Calculated properties

Compound & Case & Theory & Remark & Smallest distance between two tantalum atoms [angstrom] & Minimum Ta–Ir interatomic distance [angstrom] & Minimum Ta–N interatomic distance [angstrom] & Smallest distance between two iridium atoms [angstrom] & Minimum Ir–N interatomic distance [angstrom] & Smallest distance between two nitrogen atoms [angstrom] \\
\hline
amorphous Ir36Ta24N40 & melt-quenched & PBEsol & some light atoms bonded to each other; its elements have begun to separate, so it may depend on the cell's size; not fully relaxed; a learned potential made the glass & 2.89 & 2.53 & 1.85 & 2.43 & 1.88 & 1.12 \\